First-principles data

Compound  Symmetry  Case  Method  Remark  net magnetization [Bohr magnetons per atom]
intermetallic Co5Ni3Cu2  Amm2  -  HSE06  -  1.21
C14H10Cl4FeO2S7  P-1  -  HISS  -  0.13
intermetallic UCuSn  P63/mmc  (0001) biaxial strain, ε∥ = +3%, ε⊥ = 0  HSE06  -  0.95
cesium manganese fluoride Cs2MnF4  I4/mmm  -  N12  -  0.71
Mg2FeTaN4  P2/m  -  BEEF-vdW  not the ground state  0.00
intermetallic Co2Pt5Ni5  C2/m  -  r2SCAN+rVV10  -  0.84
Sn2In3AlMn6Zr  P-6m2  ferromagnetic order  GGA-PBEsol  -  0.94
CaFeBi2O6  R3  -  GGA-PBEsol  -  0.20
iron nickel aluminum boride Fe2NiAl2B2  Cmmm  -  r²SCAN  -  0.44
intermetallic TiCo8  I4/mmm  -2.4% axial strain in the [001] direction  mBEEF  doubtful  1.34
tetragonal rutile VO2  -  +0.75% shear deformation between [110] and [001]  r²SCAN  -  0.33
intermetallic MoFe4Au  F-43m  -  GGA-PBEsol  doubtful  1.04
intermetallic Co2PtCu  P4mm  -  HISS  -  1.05
Zn2SbNi3O8  R-3m  -  rev-vdW-DF2  not the ground state  0.36
ordered TiCo2Ga0.5Al0.5  P4/mmm  -  SCAN  -  0.26
barium titanium indium oxide BaTi2InO6  Cm  at the lattice parameters of BaTi2AlO6  HSE06  -  0.10